Sn4AgCdMg2Sr2 [C222] by HSE06 → transverse elastic wave velocity in the polycrystal 2.106 km s⁻¹, ΘD (elastic) 231.2 K
SnCdNa2Se2S2 [C2] by MACE-MPA-0 (machine-learned potential) → transverse elastic wave velocity in the polycrystal 1.521 km s⁻¹, ΘD (elastic) 165.0 K
Al2InNAs2 [Cm] by GGA-PBEsol → transverse elastic wave velocity in the polycrystal 2.903 km s⁻¹, ΘD (elastic) 360.4 K
PbZr4Y4Sb3 [I4mm] by PET-MAD-S 1.6 (machine-learned potential) → transverse elastic wave velocity in the polycrystal 2.240 km s⁻¹, ΘD (elastic) 251.1 K
MgCaTe2 [P4/mmm] by r²SCAN → transverse elastic wave velocity in the polycrystal 2.523 km s⁻¹, ΘD (elastic) 268.8 K
ZnLa2Ca2 [Cmcm] by SevenNet-0 (machine-learned potential) → transverse elastic wave velocity in the polycrystal 1.428 km s⁻¹, ΘD (elastic) 147.4 K
BiIn2Sb3Te2 [P1] by PET-OMat-S (machine-learned potential) → transverse elastic wave velocity in the polycrystal 1.416 km s⁻¹, ΘD (elastic) 146.4 K
In3Zn3Ag3TiZr2 [Cmm2] by MACE-MPA-0 (machine-learned potential) → transverse elastic wave velocity in the polycrystal 1.948 km s⁻¹, ΘD (elastic) 245.0 K
Ga4AgZnRh6 [I4/mmm] by PET-OMat-S (machine-learned potential) → transverse elastic wave velocity in the polycrystal 2.649 km s⁻¹, ΘD (elastic) 363.5 K
InAsSSe3 [P1] by GGA-PBEsol → transverse elastic wave velocity in the polycrystal 1.464 km s⁻¹, ΘD (elastic) 161.9 K
CdZn3O4 [P-43m] by GGA-PBEsol → transverse elastic wave velocity in the polycrystal 2.283 km s⁻¹, ΘD (elastic) 328.2 K
CaBa3Te4 [Cmmm] by optB88-vdW → transverse elastic wave velocity in the polycrystal 1.972 km s⁻¹, ΘD (elastic) 189.3 K
Ni4Pt2CoFe [C222] by EAM (force field) → transverse elastic wave velocity in the polycrystal 2.136 km s⁻¹, ΘD (elastic) 316.4 K
Sc2AlIn3Se6 [Cm] by MACE-MPA-0 (machine-learned potential) → transverse elastic wave velocity in the polycrystal 1.869 km s⁻¹, ΘD (elastic) 211.1 K
V2MgS6 [C2/m] by GGA-PBEsol → transverse elastic wave velocity in the polycrystal 2.425 km s⁻¹, ΘD (elastic) 286.5 K
GaInAg2O4 [Pmma] by GGA-PBEsol → transverse elastic wave velocity in the polycrystal 2.313 km s⁻¹, ΘD (elastic) 328.1 K
In2Tl2Br5Cl [P1] by PET-OMAD-S (machine-learned potential) → transverse elastic wave velocity in the polycrystal 0.910 km s⁻¹, ΘD (elastic) 93.98 K
FrBr2 [C2/m] by GGA-PBEsol → transverse elastic wave velocity in the polycrystal 0.956 km s⁻¹, ΘD (elastic) 89.08 K
RhMnF6 [R-3] by GGA-PBEsol (remark: not the ground state) → transverse elastic wave velocity in the polycrystal 1.630 km s⁻¹, ΘD (elastic) 237.1 K
Cd3HgSSe2Te [Cm] by PET-OMat-S (machine-learned potential) → transverse elastic wave velocity in the polycrystal 1.567 km s⁻¹, ΘD (elastic) 167.7 K
RhInLi2O4 [P2/m] by HSE06 → transverse elastic wave velocity in the polycrystal 2.849 km s⁻¹, ΘD (elastic) 440.1 K
Au4Ag2Mg3Ca3 [Cm] by PET-OMat-S (machine-learned potential) → transverse elastic wave velocity in the polycrystal 1.601 km s⁻¹, ΘD (elastic) 188.4 K
GaAlCaTe4 [Ama2] by PET-OMat-S (machine-learned potential) → transverse elastic wave velocity in the polycrystal 1.565 km s⁻¹, ΘD (elastic) 163.2 K
Mg3Sr3Ca4Ba2 [C2/m] by PET-MAD-S 1.6 (machine-learned potential) → transverse elastic wave velocity in the polycrystal 1.853 km s⁻¹, ΘD (elastic) 173.7 K
SnCeMg [I4/mmm] by r²SCAN → transverse elastic wave velocity in the polycrystal 2.586 km s⁻¹, ΘD (elastic) 282.1 K
SnCa2Se2S [Imm2] by GGA-PBEsol → transverse elastic wave velocity in the polycrystal 2.704 km s⁻¹, ΘD (elastic) 306.2 K
TiZrMg2O6 [C2/m] by GGA-PBEsol → transverse elastic wave velocity in the polycrystal 4.603 km s⁻¹, ΘD (elastic) 689.5 K
Mg2Ge2P3As [C2] by HISS → transverse elastic wave velocity in the polycrystal 3.321 km s⁻¹, ΘD (elastic) 391.4 K
Ga4Nb3Ta [Cm] by PET-MAD-S 1.6 (machine-learned potential) → transverse elastic wave velocity in the polycrystal 2.785 km s⁻¹, ΘD (elastic) 363.8 K
B3AlN3As [Cm] by GGA-PBEsol → transverse elastic wave velocity in the polycrystal 6.051 km s⁻¹, ΘD (elastic) 968.6 K
CaTeO4 [P2/c] by HSE06 → transverse elastic wave velocity in the polycrystal 3.307 km s⁻¹, ΘD (elastic) 465.2 K
Cd2Na2Cs2Te3Se [C2] by GGA-PBEsol → transverse elastic wave velocity in the polycrystal 1.410 km s⁻¹, ΘD (elastic) 144.6 K